Computed values

- lanthanum and niobium co-doped tetragonal-phase ZrO2 (P42/nmc), at 6.25% and 6.25% of cation sites, respectively, stress-free, one quasi-random Zr28La2Nb2O64 cell: DFT-r2SCAN (remark: the same calculation in r2SCAN+rVV10 missed its lab check) energy relative to the polar Pca21 phase 4.2 meV per formula unit
- the gas-phase dissociative ionization e⁻ + IrMe(CO)3 → IrMe(CO)2 + CO⁺ + 2 e⁻: B2GP-PLYP-D3(BJ)//ωB97X-D3(BJ) (remark: not checked against measurements) thermochemical threshold energy at 0 K 15.98 eV
- gas-phase SiF3(NiPr2) fragmentation yielding SiF3 and NiPr2: B2GP-PLYP-D3(BJ)//ωB97X-D3(BJ) (remark: not checked against measurements) bond dissociation energy at 0 K 4.49 eV
- Pca2₁ ZrO2 with 6.25% Ce on the cation sites, (001) film at -2% biaxial strain, one quasi-random Zr30Ce2O64 cell: DFT (LDA) (remark: not checked against measurements) lattice constant a 5.124 Å, lattice constant b 4.942 Å, lattice constant c 5.136 Å
- H transfer from H2O2* to hfac* to form Hhfac* and OOH* on the Rh(111) surface, Hhfac: hexafluoroacetylacetone (enol), hfac: hexafluoroacetylacetonate: harmonic transition-state theory on rev-vdW-DF2 (remark: this method missed its lab check on barriers; a bond is so stretched that an adsorbate may be little more than its pieces) log10 of the backward rate constant in s⁻¹ (300 °C, per site at unit coverages) 8.9
- a-InGaZnO4 cooled at a rate of 3 × 10¹² K/s, Zn atom (bonded to 4 O; to 5 O without the defect; 3.60 Å from the defect) at interstitial H (charge -1; as a hydroxyl; nearest metals Ga at 2.4 Å, In at 2.6 Å, Ga at 2.7 Å, Ga at 2.9 Å and Zn at 3.1 Å): LAK on r2SCAN geometries (remark: such values missed their lab check; a learned potential made the glass; metals trap two of the electrons, and in HSE06 such forms are almost never as stable as charge +1) quadrupole coupling C_Q of ⁶⁷Zn 22.8 MHz
- TiSi2(111) surface reaction SiH2Cl2* → SiH2Cl* + Cl* (C54 structure, Si-terminated slab, 8.8 at./nm² of preadsorbed Br), 1.36 nm² cell: harmonic transition-state theory on r2SCAN+rVV10//rev-vdW-DF2 (remark: the same calculation in rev-vdW-DF2 missed its lab check on clean surfaces' barriers; the layer has a lower arrangement that the search missed; the surface itself rearranges; counts from the reactant's rearranged layer; the top may be too high, as its layer is in a higher form than the reactant's; the search may have missed a lower arrangement of the layer; may include a further rebuilding of the surface; the layer is metastable; only an estimate, as no saddle converged) log10 of the reaction probability per collision from the gas (300 °C, if the layer doesn't block it) -30.4
- single ruthenium adatom on suspended monolayer HfS2 (1T polytype) without defects, where it lands, in a periodic sheet of 48 atoms: r2SCAN+rVV10 highest filled level relative to the vacuum (on the atom's side) -6.06 eV, lowest empty level relative to the vacuum (on the atom's side) -4.76 eV
- orthorhombic PtNbSi (space group Pnma), r2SCAN structure, axes b < a < c: PBEsol + Boltzmann transport with a constant mean free path (remark: not checked against measurements) transverse orbital magnetoresistance Δρ/ρ (averaged over three axes, with field times mean free path at 100 T nm) 2.8 %, transverse orbital magnetoresistance Δρ/ρ (averaged over three axes, with field times mean free path at 1000 T nm) 76 %, longitudinal orbital magnetoresistance Δρ/ρ (averaged over three axes, with field times mean free path at 100 T nm) 1.8 %, longitudinal orbital magnetoresistance Δρ/ρ (averaged over three axes, with field times mean free path at 1000 T nm) 34 %
- Hf(NH3) adsorbed on HfN(100) exposing both Hf and N atoms: RPBE//rev-vdW-DF2 (remark: the same calculation in rev-vdW-DF2 missed its lab check; the program warned about an electronic state) formation energy (against Hf(s) and NH3(g)) 1.60 eV
- an SnS-type monolayer of SnS, at +1% biaxial strain, relaxed from a polar start: DFT-PBEsol (remark: not checked against measurements) valence band maximum relative to the vacuum above -4.541 eV, conduction band minimum relative to the vacuum above -3.259 eV
- cubic Y2O3 (space group Ia-3), (V_{O} + V_{O}) complex, charge +1, spin 1/2, about C2 symmetry, nucleus: Y with 5 O at 2.21 to 2.29 Å, 4.15 Å from the atom with the most spin, mean of 2 alike: PBEsol on HSE06 geometries net spin on the atom (in its Voronoi cell) 0.076 electrons